First-principles data

Task: estimate the HSE06 on r2SCAN geometries result for a Zn atom (neighbours O at 1.93, 2.01, 2.05 and 2.06 Å; H at 1.73 Å; nearest metal Zn at 2.97 Å; 1.73 Å from the defect) at interstitial H (charge 0; as H on metal; nearest metals Zn at 1.7 Å, Zn at 2.0 Å, Ga at 3.0 Å, Ga at 3.1 Å and Ga at 3.1 Å) in amorphous Ga-Zn oxide (Ga:Zn = 1:1) (remark: a learned potential made the glass; this form is never the stable one in HSE06).
Answer: s-like net spin within the atom's PAW radius -0.001 electrons, p spin population ρp inside the atom's PAW sphere 0.009 electrons and net spin of d character in the atom's projector augmented-wave sphere 0.084 electrons

Task: estimate the r²SCAN result for a Zn atom (neighbours O at 1.90, 2.01 and 2.04 Å; H at 1.63 Å; nearest metal Zn at 2.68 Å; 1.63 Å from the defect) at an O vacancy holding one H (charge 0; as H on metal; the missing O was bonded to 1 In, 1 Ga and 2 Zn; nearest metals Zn at 1.7 Å, In at 2.1 Å, Ga at 2.3 Å, Zn at 2.4 Å and In at 3.4 Å) in amorphous InGaZnO4 (cooled at 270 K/ps) (remark: a learned potential made the glass; it may ionize in a larger cell; this form is never the stable one in HSE06).
Answer: s-like net spin within the atom's PAW radius 0.021 electrons, p spin population ρp inside the atom's PAW sphere 0.019 electrons and net spin of d character in the atom's projector augmented-wave sphere 0.010 electrons

Task: estimate the LAK on r2SCAN geometries result for an In atom (neighbours O at 2.08, 2.16, 2.18, 2.19 and 2.33 Å; nearest metal Zn at 3.12 Å; 2.14 Å from the defect) at an O vacancy (charge +1; the missing O was bonded to 3 In; nearest metals In at 1.9 Å, In at 2.0 Å, In at 2.1 Å, In at 3.5 Å and In at 3.8 Å) in non-crystalline In-Zn oxide of metal composition In:Zn = 5:1 (remark: a learned potential made the glass; it may ionize in a larger cell; this form is never the stable one in HSE06).
Answer: s-like net spin within the atom's PAW radius 0.017 electrons, p spin population ρp inside the atom's PAW sphere 0.012 electrons and net spin of d character in the atom's projector augmented-wave sphere 0.006 electrons

Task: estimate the r²SCAN result for an In atom (neighbours O at 2.06, 2.08, 2.19 and 2.26 Å; H at 1.81 Å; nearest metal Zn at 2.85 Å; 1.81 Å from the defect) at an O vacancy holding two H (charge +1; as two H on metals; the missing O was bonded to 1 In and 3 Zn; nearest metals Zn at 1.8 Å, Zn at 2.1 Å, In at 2.1 Å, Zn at 2.6 Å and Zn at 3.5 Å) in amorphous In-Ga-Zn-O (In:Ga:Zn = 1:1:2) (remark: a learned potential made the glass; this form is never the stable one in HSE06).
Answer: s-like net spin within the atom's PAW radius 0.010 electrons, p spin population ρp inside the atom's PAW sphere 0.022 electrons and net spin of d character in the atom's projector augmented-wave sphere 0.011 electrons

Q: What does HSE06 on r2SCAN geometries give for a Ga atom (neighbours O at 1.86, 1.86, 1.87 and 1.95 Å; nearest metal Ga at 3.05 Å; 4.72 Å from the defect) at an O vacancy (charge +1; the missing O was bonded to 2 Ga and 1 Zn; nearest metals Ga at 1.8 Å, Ga at 2.1 Å, Zn at 2.4 Å, Ga at 2.8 Å and Ga at 3.2 Å) in non-crystalline Ga-Zn oxide of metal composition Ga:Zn = 5:1 (remark: a learned potential made the glass; this form is never the stable one in HSE06)?
A: The s-like net spin within the atom's PAW radius is 0.010 electrons, the p spin population ρp inside the atom's PAW sphere is 0.006 electrons and the net spin of d character in the atom's projector augmented-wave sphere is 0.001 electrons.

Q: What does r²SCAN give for a Ga atom (neighbours O at 1.78, 1.89, 1.89 and 1.90 Å; nearest metal Zn at 2.79 Å; 4.5 Å from the defect) at an O vacancy holding one H (charge 0; as H on metal; the missing O was bonded to 5 Zn; nearest metals Zn at 2.0 Å, Zn at 2.2 Å, Zn at 2.2 Å, Zn at 2.4 Å and Zn at 2.4 Å) in non-crystalline Ga-Zn oxide of metal composition Ga:Zn = 1:5 (remark: a learned potential made the glass; it may ionize in a larger cell; this form is never the stable one in HSE06)?
A: The s-like net spin within the atom's PAW radius is 0.008 electrons, the p spin population ρp inside the atom's PAW sphere is 0.007 electrons and the net spin of d character in the atom's projector augmented-wave sphere is 0.000 electrons.

Task: estimate the r²SCAN result for an O atom (neighbours Ga at 1.84 Å (which has 3 O), Ga at 1.88 Å (4 O), Zn at 2.02 Å (4 O); 3.26 Å from the defect) at an O vacancy holding one H (charge 0; as H on metal; the missing O was bonded to 2 Ga and 1 Zn; nearest metals Zn at 1.4 Å, Ga at 1.9 Å, Ga at 2.3 Å, Zn at 3.1 Å and Zn at 3.7 Å) in amorphous In-Ga-Zn-O (In:Ga:Zn = 1:3:2) (remark: a learned potential made the glass; this form is never the stable one in HSE06).
Answer: s-like net spin within the atom's PAW radius 0.004 electrons and p spin population ρp inside the atom's PAW sphere 0.053 electrons

Task: estimate the LAK on r2SCAN geometries result for an In atom (neighbours O at 2.09, 2.12, 2.13, 2.21 and 2.48 Å; nearest metal Zn at 3.19 Å; 2.52 Å from the defect) at interstitial H (charge 0; as H on metal; nearest metals Zn at 1.8 Å, Ga at 2.2 Å, In at 2.5 Å, Ga at 3.2 Å and Ga at 3.4 Å) in amorphous In-Ga-Zn-O (In:Ga:Zn = 2:3:1) (remark: a learned potential made the glass; the structure isn't a minimum in HSE06; this form is never the stable one in HSE06).
Answer: s-like net spin within the atom's PAW radius -0.006 electrons, p spin population ρp inside the atom's PAW sphere -0.006 electrons and net spin of d character in the atom's projector augmented-wave sphere 0.000 electrons

Task: estimate the HSE06 on r2SCAN geometries result for a Ga atom (neighbours O at 1.84, 1.84, 1.85 and 1.85 Å; nearest metal Ga at 3.00 Å; 4.59 Å from the defect) at an O vacancy (charge +1; the missing O was bonded to 3 Ga; nearest metals Ga at 1.7 Å, Ga at 1.8 Å, Ga at 2.1 Å, Ga at 3.1 Å and Ga at 3.1 Å) in non-crystalline Ga₂O₃ (remark: a learned potential made the glass; this form is never the stable one in HSE06).
Answer: s-like net spin within the atom's PAW radius 0.006 electrons, p spin population ρp inside the atom's PAW sphere 0.004 electrons and net spin of d character in the atom's projector augmented-wave sphere 0.001 electrons

Q: What does r²SCAN give for an In atom (neighbours O at 2.03, 2.06, 2.09 and 2.14 Å; nearest metal Zn at 3.19 Å; 5.13 Å from the defect) at an O vacancy (charge +1; the missing O was bonded to 4 Zn; nearest metals Zn at 1.9 Å, Zn at 2.0 Å, Zn at 2.3 Å, Zn at 2.5 Å and Zn at 2.6 Å) in amorphous In-Ga-Zn-O (In:Ga:Zn = 1:3:6) (remark: a learned potential made the glass; it may ionize in a larger cell; this form is never the stable one in HSE06)?
A: The s-like net spin within the atom's PAW radius is 0.006 electrons, the p spin population ρp inside the atom's PAW sphere is 0.001 electrons and the net spin of d character in the atom's projector augmented-wave sphere is 0.000 electrons.

Task: estimate the HSE06 on r2SCAN geometries result for a Zn atom (neighbours O at 1.91, 1.95, 2.05 and 2.07 Å; nearest metal Ga at 3.08 Å; 4.02 Å from the defect) at interstitial H (charge 0; as H on metal; nearest metals Zn at 1.7 Å, Zn at 2.8 Å, Ga at 3.2 Å, Ga at 3.3 Å and Ga at 3.4 Å) in non-crystalline Ga-Zn oxide of metal composition Ga:Zn = 2:1 (remark: a learned potential made the glass; this form is never the stable one in HSE06).
Answer: s-like net spin within the atom's PAW radius 0.000 electrons, p spin population ρp inside the atom's PAW sphere 0.001 electrons and net spin of d character in the atom's projector augmented-wave sphere 0.005 electrons

Q: What does LAK on r2SCAN geometries give for an In atom (neighbours O at 2.09, 2.11, 2.13, 2.17 and 2.22 Å; nearest metal Ga at 3.08 Å; 2.53 Å from the defect) at an O vacancy (charge +1; the missing O was bonded to 1 In and 3 Ga; nearest metals Ga at 1.8 Å, Ga at 2.1 Å, Ga at 2.5 Å, In at 2.5 Å and Ga at 3.2 Å) in amorphous In-Ga-Zn oxide (In:Ga:Zn = 1:4:1) (remark: a learned potential made the glass; this form is never the stable one in HSE06)?
A: The s-like net spin within the atom's PAW radius is 0.000 electrons, the p spin population ρp inside the atom's PAW sphere is -0.001 electrons and the net spin of d character in the atom's projector augmented-wave sphere is 0.000 electrons.

Q: What does HSE06 on r2SCAN geometries give for an O atom (neighbours Ga at 1.87 Å (which has 3 O), Zn at 1.94 Å (4 O), Zn at 1.98 Å (4 O), Zn at 2.21 Å (4 O); 3.04 Å from the defect) at an O vacancy (charge +1; the missing O was bonded to 2 Ga and 1 Zn; nearest metals Ga at 1.7 Å, Zn at 1.9 Å, Zn at 2.5 Å, Ga at 3.2 Å and Zn at 3.6 Å) in amorphous Ga-Zn oxide (Ga:Zn = 1:2) (remark: a learned potential made the glass; this form is never the stable one in HSE06)?
A: The s-like net spin within the atom's PAW radius is 0.005 electrons and the p spin population ρp inside the atom's PAW sphere is 0.050 electrons.

Task: estimate the LAK on r2SCAN geometries result for an O atom (neighbours Ga at 1.87 Å (which has 3 O), Ga at 2.08 Å (6 O), In at 2.19 Å (5 O), In at 2.39 Å (6 O); 2.68 Å from the defect) at an O vacancy (charge +1; the missing O was bonded to 2 In and 1 Ga; nearest metals Ga at 1.8 Å, In at 2.2 Å, In at 2.6 Å, In at 3.2 Å and In at 3.4 Å) in non-crystalline In-Ga oxide of metal composition In:Ga = 2:1 (remark: a learned potential made the glass; it may ionize in a larger cell; this form is never the stable one in HSE06).
Answer: s-like net spin within the atom's PAW radius 0.007 electrons and p spin population ρp inside the atom's PAW sphere 0.050 electrons

Q: What does r²SCAN give for an In atom (neighbours O at 2.04, 2.05, 2.06 and 2.07 Å; nearest metal Zn at 3.10 Å; 4.34 Å from the defect) at an O vacancy holding one H (charge 0; as H on metal; the missing O was bonded to 1 In and 3 Zn; nearest metals Zn at 1.9 Å, Zn at 2.0 Å, In at 2.2 Å, Zn at 2.2 Å and Zn at 3.1 Å) in amorphous In-Ga-Zn-O (In:Ga:Zn = 5:1:6) (remark: a learned potential made the glass; it may ionize in a larger cell; this form is never the stable one in HSE06)?
A: The s-like net spin within the atom's PAW radius is 0.009 electrons, the p spin population ρp inside the atom's PAW sphere is 0.003 electrons and the net spin of d character in the atom's projector augmented-wave sphere is 0.000 electrons.

Task: estimate the HSE06 on r2SCAN geometries result for an In atom (neighbours O at 2.10, 2.13, 2.14, 2.24 and 2.58 Å; nearest metal Ga at 3.12 Å; 3.55 Å from the defect) with the most spin in its sphere at an O vacancy holding one H (charge 0; as H on metal; the missing O was bonded to 3 Ga; nearest metals Ga at 1.7 Å, Ga at 1.8 Å, Ga at 2.2 Å, Ga at 3.4 Å and Ga at 3.5 Å) in non-crystalline In-Ga oxide of metal composition In:Ga = 1:5 (remark: a learned potential made the glass; it may ionize in a larger cell; this form is never the stable one in HSE06).
Answer: s-like net spin within the atom's PAW radius 0.128 electrons, p spin population ρp inside the atom's PAW sphere 0.052 electrons and net spin of d character in the atom's projector augmented-wave sphere 0.008 electrons